DFT results

crystal & symmetry & method & result \\
\hline
trigonal Hf2NiGe2PS & P-3m1, trigonal & DFT (r2SCAN) & crystallographic density Dx 7.87 g/cm3; formation energy with respect to competing phases 212 meV per atom; atomization energy per atom 5.30 eV/atom; Fermi-level density of states 0.58 per eV per atom \\
RbKHg2F6 & Pmc21 & r2SCAN+rVV10 & G 12 GPa; Young's modulus E 33 GPa \\